Computed values

- clean Mo(110) surface, reaction Mo(NMe2)4 → C8H23MoN4* + H* (by C-H scission; Mo(NMe2)4 = tetrakis(dimethylamido)molybdenum) at a full inhibitor layer of butanethiol (bound by BuSH → C4H9S* + ½ H2; 5.9 per nm²), less one molecule per cell,, A = 1.54 nm², P = 10 Pa: transition-state theory on r2SCAN+rVV10 (remark: not checked against measurements; a higher saddle may lie on the way; an unconfirmed saddle; with estimated vibrations) log10 of the reactive sticking probability at 250 °C -35.4
- clean W(110) surface, reaction SiH3(NiPr2) → SiH2(NiPr2)* + H* (SiH3(NiPr2) = (diisopropylamino)silane), A = 1.13 nm², P = 10 Pa: transition-state theory on optB88-vdW//r2SCAN+rVV10 (remark: r2SCAN+rVV10 missed its lab check on sticking probabilities; an upper limit; no saddle was found) log10 of the reactive sticking probability at 250 °C 0.0
- TiN(100) (clean surface), reaction RuO4 → RuO3* + O* at a full inhibitor layer of acetylacetone (enol) (bound by Hacac → C5H7O2* + ½ H2; 3.4 per nm²), less one molecule per cell,, A = 1.78 nm², P = 10 Pa: transition-state theory on r2SCAN+rVV10 (remark: not checked against measurements; from a constrained structure, not a true saddle; its electronic state is in doubt; other bonds change too; with estimated vibrations) log10 of the reactive sticking probability at 250 °C 0.0